DFT results

reaction Ta(CH3)Br4* + H* → TaBr4* + CH4* on Al3Ta(110) by non-spin-polarized r2SCAN+rVV10//rev-vdW-DF2 (remark: the same calculation in rev-vdW-DF2 missed its lab check; these minima needn't be the lowest) -> forward barrier height from the neighbouring reactant-side minimum to the transition state 0.699 eV, barrier of the reverse reaction from the nearest minimum on the product side of the transition state 1.937 eV
aqueous-phase reaction between H$_2$O$_2$ and S(GeH$_3$)(GeH$_2$OH) forming H$_2$O and S(GeH$_3$)(OGeH$_2$OH), 1 M undissociated species in pure water, implicit solvent only by LC-ωPBE-D3(BJ)/SMD//B3LYP-D4 (remark: checked against only a few measurements) -> G(products) − G(reactants) at 25 °C -171.4 kJ mol⁻¹
the gas-phase dissociative electron attachment e⁻ + SnF2Br → SnFBr + F⁻ by B2GP-PLYP-D3(BJ)//ωB97X-D3(BJ) (remark: not checked against measurements) -> thermodynamic threshold energy at 0 K -0.63 eV
rutile SnO$_2$, cobalt in an interstitial position (Co$_\text{i}$) by hybrid DFT (HSE06) (remark: this charge state isn't settled) -> d$_{NN}$(Co–O) at q = +3 1.84 angstrom, d$_{NN}$(Co–O) at q = +2 1.91 angstrom
bare Mo(110) surface, F atom (in F3W; bonded to W) of the adsorbed product of the step WF4* → WF3* + F* (earlier: WF6 dissociates at its bond to F, then the fragment gives F to the face), surface concentration Γ = 0.89 nm⁻² by r2SCAN ΔSCF on r2SCAN+rVV10 geometries (remark: not checked against measurements; the product may have lower forms) -> F 1s core-level shift (CLS) from F bound to W in gas-phase WF$_6$ after conversion to the vacuum scale by adding the adsorbate-free surface's work function -5.38 eV, initial-state contribution to the F 1s core-level shift relative to F bonded to W in gas-phase WF$_6$, with the work function of the adsorbate-free surface added -2.89 eV, final-state term of ΔBE(F 1s) vs. F bonded to W in gas-phase WF$_6$, after adding the work function Φ of the adsorbate-free surface -2.49 eV
amorphous In-Ga-Zn oxide (In:Ga:Zn = 1:3:2), O atom (bonded to 2 In, 1 Ga and 1 Zn; 2.54 Å from the defect) at interstitial H (charge +1; as a hydroxyl; nearest metals Ga at 2.5 Å, Zn at 2.6 Å, Zn at 2.6 Å, Zn at 2.7 Å and Zn at 2.7 Å) by DFT (r2SCAN) (remark: not checked against measurements; a learned potential made the glass; without the cell's charged background, about 0.2 eV higher per unit of positive charge; with the core hole its sign may differ) -> O 1s XPS binding energy shift (initial-state approximation) referenced to the mean of all O sites in the defect-free film 0.53 eV, change in the atom's initial-state O 1s binding energy on introducing the defect 0.06 eV
a-InZnO (In:Zn = 5:1), O atom (bonded to 3 In and 1 Zn at 2.04 to 2.17 Å), pristine, quenched model 1 by r2SCAN with semicore states (remark: such values missed their lab check; a learned potential made the glass) -> C_Q (e²qQ/h) of ¹⁷O 1.90 MHz
borosilicate glass (BSG) with 4 B atoms per 15 Si atoms (Si$_{30}$B$_8$O$_{72}$ cell), reaction B-O + NH3 → B-NH2 + H-O of one molecule with one B-O bond, product structure for a typical bond of length 1.36 Å, where the B under attack has 3 O neighbors and the departing O has 1 B and 1 Si, at 143° to the bond by r2SCAN+rVV10 (remark: the glass is a bond-switching model) -> interatomic distance from the attacked B center to the leaving-group O 2.55 angstrom, B(attacked)–N(molecule) distance 1.42 angstrom, N(molecule)–H(transferred) distance 1.93 angstrom, leaving O–transferred H separation 0.98 angstrom
excess hydrogen atom in a-Ti$_{42}$Si$_8$N$_{50}$, in one cell, at the highest saddle of the easiest endless path, with nearby atoms N 1.51, Ti 1.88, Si 1.94 Å away by DFT (r2SCAN) (remark: a learned potential made the glass) -> Bader charge on H -0.05 e, partial atomic volume Ω_H (rough estimate) 1.1 Å^3, largest displacement of any host atom (here N) 0.19 angstrom
H adsorbed on clean Al(100), coverage 12.6 nm⁻², simulation cell with a 1.27 nm² cross-section parallel to the surface by r2SCAN+rVV10 (remark: from a provisional projection) -> average back-bond ICOHP to Al before surface modification (bonds that stay intact, surface Al that receives 3 added H) -2.06 eV, mean ICOHP of the intact Al–Al back bonds after modification, for surface Al bonded to 3 added H -1.50 eV
oxidative reaction of CH3C(O)OOH with the Ge–Ge linkage of GeHF$_2$–GeH$_3$ (a molecular model of germanium) in aqueous medium, stepwise oxidative pathway, 1 M etchant, 3 added explicit waters by LC-ωPBE-D3(BJ)/SMD//B3LYP-D4 (remark: this method missed its lab check) -> reactant-complex free energy at 25 °C, referenced to the free reactants 20.9 kJ mol⁻¹, ΔG(INT) vs. separated reactants (adduct, 25 °C) 48.2 kJ mol⁻¹, Gibbs energy of the second transition state relative to the separated reactants (2 Ge-O bonds form, Ge-Ge breaks and O-O breaks, 25 °C) 137.4 kJ/mol, Gibbs free energy of the product complex relative to the separated reactants at 25 °C -360.3 kJ mol⁻¹
ordered In$_{0.125}$Al$_{0.875}$N in Cm, no. 8, boron in an interstitial position (B$_\text{i}$), ordered phase of the alloy by DD-RSH-CAM -> d$_{NN}$(B–N) at q = +3 1.46 angstrom, d$_{NN}$(B–N) at q = +2 1.55 angstrom, d$_{NN}$(B–N) at q = +1 1.61 angstrom, d$_{NN}$(B–N) at q = 0 1.34 angstrom, d$_{NN}$(B–N) at q = -1 1.41 angstrom
the gas-phase silylation MoF5 + Si2H6 → Mo(SiH3)F4 + SiH3F by ωB97M-V//ωB97X-D3(BJ) (remark: not checked against measurements) -> enthalpy of reaction at 298 K -67.3 kJ mol⁻¹, molar Gibbs energy change on reaction at 100 °C and a pressure of 1 bar -70.7 kJ mol⁻¹, molar Gibbs energy change on reaction at 200 °C and a pressure of 1 bar -71.4 kJ mol⁻¹, molar Gibbs energy change on reaction at 300 °C and a pressure of 1 bar -71.9 kJ mol⁻¹, molar Gibbs energy change on reaction at 400 °C and a pressure of 1 bar -72.4 kJ mol⁻¹
tetragonal polymorph of ZrO$_2$ (P42/nmc) with silicon replacing 6.25% of the host cations, +2% biaxial strain relative to the polar phase's (111) plane, lowest-energy orientation for this phase, one Zr$_{30}$Si$_2$O$_{64}$ SQS cell by DFT (r2SCAN) (remark: not checked against measurements; the tetragonal cell is distorted, and is tetragonal only on average) -> smallest pseudocubic lattice constant 5.086 angstrom, intermediate pseudocubic lattice parameter 5.158 angstrom, largest pseudocubic lattice parameter 5.248 angstrom
the reaction Ru(Cp)* → Ru* + (Cp)* on Ru/Si-terminated CsCl-type RuSi(110) by rev-vdW-DF2 (remark: this method puts whole depositions too far uphill) -> ΔE of reaction with adsorbates at infinite separation 1.60 eV
gaseous Mg(NMe2)(OH)⁺, doublet, cation of: (dimethylamido)(hydroxo)magnesium by ωB97X-D3(BJ) (remark: a structure keeps a stray imaginary mode) -> zero-point vibrational energy (ZPVE) 2.526 eV